* AuAsTe in C2/m, (100) surface, 11.8 Å film: DFT (r2SCAN) density of states within about 0.2 eV of the Fermi level 0.429 states/eV per atom
* SbVS4 in C2/m, sheet, 1 layer: r2SCAN+D3(BJ) density of states within about 0.2 eV of the Fermi level 0.320 states/eV per atom, spin polarisation near the Fermi level 80.47 %, largest spin moment on one atom 1.619 μB
* PtNi₅(110) surface in P4/mmm, No. 123, 7.3 Å thick film: optPBE-vdW density of states within about 0.2 eV of the Fermi level 1.738 states/eV per atom, spin polarisation near the Fermi level -73.10 %, largest spin moment on one atom 0.693 μB
* MgHfPtPd in F-43m, No. 216: DFT-PBEsol density of states within about 0.2 eV of the Fermi level 0.532 states/eV per atom, mean Fermi velocity 6.099 10⁵ m/s, shear modulus (Hill average) 44.14 GPa, Young's modulus (Hill average) 121.1 GPa, elastic constant C11 187.4 GPa, elastic constant C12 142.2 GPa
* In₃AlP₄(11-20) surface in R-3m, No. 166, 5.7 Å thick film: MS-PBEl density of states within about 0.2 eV of the Fermi level 0.516 states/eV per atom
* Sc₄AgZn₂Al(10-10) surface in R-3m, No. 166, 6.8 Å thick film: hybrid DFT (HSE06) density of states within about 0.2 eV of the Fermi level 0.632 states/eV per atom
* Co₄PdNi(010) surface in Amm2, No. 38, 6.4 Å thick film: DFT (r2SCAN) density of states within about 0.2 eV of the Fermi level 0.804 states/eV per atom, spin polarisation near the Fermi level -64.02 %, largest spin moment on one atom 2.197 μB
* YAuSi(11-20) surface in P6₃mc, No. 186, 10.6 Å thick film: HISS+SOC density of states within about 0.2 eV of the Fermi level 0.210 states/eV per atom
* Au(0001) surface in R-3m, No. 166, 14.3 Å thick film: hybrid DFT (HSE06) density of states within about 0.2 eV of the Fermi level 0.264 states/eV per atom
* Zr₂IrZn(001) surface in P2₁/m, No. 11, 12.2 Å thick film: DFT-PBEsol density of states within about 0.2 eV of the Fermi level 0.828 states/eV per atom
* Cu7Al6 in R-3m, (10-11) surface, 8.3 Å film: hybrid DFT (HSE06) density of states within about 0.2 eV of the Fermi level 0.277 states/eV per atom
* Mg₈AuAl₂(001) surface in Immm, No. 71, 7.1 Å thick film: rev-vdW-DF2 (remark: doubtful) density of states within about 0.2 eV of the Fermi level 0.561 states/eV per atom